DFT results

| formula | symmetry | functional | shear modulus [GPa] | Young's modulus [GPa] |
|---|---|---|---|---|
| Na2CoAlO4 | Pc | r²SCAN | 32 | 84 |
| CrP2O7 | P-1 | r²SCAN+U | 48 | 112 |